{"compound": "Hf₂O₁₆PbSi₄Sn", "space_group": "#44", "method": "SevenNet-l3i5 (machine-learned potential)", "average volume per atom [Å³/atom]": 10}
{"compound": "ZrSiO4", "space_group": "F-43m", "system": "B substituting for Si, 1 in 4", "method": "PBEsol", "cell spin magnetic moment [μ_B]": 1, "maximum atom-resolved spin moment [μ_B]": 0.172}
{"compound": "PdSSe", "space_group": "#14", "method": "PBEsol", "average volume per atom [Å³/atom]": 20}
{"compound": "GaHf₂ (101)", "space_group": "#140", "system": "8.3 Å thick film", "method": "PBE", "average nearest-neighbor distance ⟨d_NN⟩ [angstrom]": 2.773, "separation of the film's two opposite outermost atomic planes [angstrom]": 6.625, "shortest interatomic contact [angstrom]": 2.669}
{"compound": "ordered Ga₀.₅Al₀.₅N (11-20)", "space_group": "#166", "system": "7.4 Å thick film", "method": "LDA", "work function φ [eV]": 4.9}
{"compound": "B2 NiGa", "space_group": "Pm-3m", "system": "Mn substituting for Ni, 1 in 16", "method": "PBE", "lattice constant a [angstrom]": 2.921, "doped-site bond distance d_avg, averaged over the 8 nearest neighbours [angstrom]": 2.541, "volume change per atom [%]": 0.266}
{"compound": "AlGa₄InN₆", "space_group": "#8", "method": "PBE", "average volume per atom [Å³/atom]": 12}
{"compound": "Co₄MoTa", "space_group": "#216", "method": "PBEsol", "electronic DOS in a window of about ±0.4 eV centered on the Fermi energy [states/eV per atom]": 1.620}
{"compound": "cinnabar-type mercuric selenide (10-10)", "system": "9.8 Å thick film", "observed": "bulk HgSe (F-43m): band gap = 0.0 eV (zero-gap material)", "method": "HSE06@PBE", "computed E_g^dir [eV]": 1.969}
{"compound": "PbCdSnTe3", "space_group": "P3m1", "system": "(11-20) surface, 6.6 Å film", "method": "AM05", "remark": "doubtful: the cell's symmetry or starting geometry may have kept it from a lower structure", "electron affinity χ [eV]": 4.1}
{"compound": "δ′-dititanium nitride (110)", "system": "4.4 Å thick film", "method": "LDA", "remark": "doubtful: it includes the strain energy of another functional's geometry", "E_surf [J/m²]": 3.3}
{"compound": "La2AlGaO6", "space_group": "C2/m", "method": "r2SCAN+D3(BJ)", "VRH shear modulus G [GPa]": 60.08, "isotropic Young's modulus in the Voigt–Reuss–Hill (VRH) scheme [GPa]": 163.7, "frequency of the highest optical mode at Γ in the computed cell [cm-1]": 757.1, "ΔE_mix vs. Imma LaGaO₃ and Imma LaAlO₃ [meV per atom]": 3.722, "ν_H": 0.362, "longitudinal acoustic velocity (polycrystalline average) [km s⁻¹]": 6.328}